## Zn$_2$AuSc$_3$ in #123
r2SCAN meta-GGA results
states at Fermi level with spin-orbit coupling: 0.65 per eV per atom

## Sr3PtGa2 in Pnma
r2SCAN meta-GGA results
states at Fermi level with spin-orbit coupling: 0.79 per eV per atom

## AuRuY$_2$ in #123
r2SCAN meta-GGA results
states at Fermi level with spin-orbit coupling: 0.52 per eV per atom

## AlZn$_3$Hf$_3$ in #44
r2SCAN meta-GGA results
states at Fermi level with spin-orbit coupling: 0.57 per eV per atom
cohesive energy with spin-orbit coupling: 4.03 eV/atom

## Au$_3$Ag$_2$Sb in #65
r2SCAN meta-GGA results
states at Fermi level with spin-orbit coupling: 0.28 per eV per atom

## Sn$_2$Au$_2$PtGe$_2$ in #12
r2SCAN meta-GGA results
states at Fermi level with spin-orbit coupling: 0.32 per eV per atom

## BiAg$_2$Mg$_3$ in #123
r2SCAN meta-GGA results
states at Fermi level with spin-orbit coupling: 0.27 per eV per atom

## Pd$_2$MnTe$_6$ in #12
r2SCAN+rVV10 results
states at Fermi level with spin-orbit coupling: 0.43 per eV per atom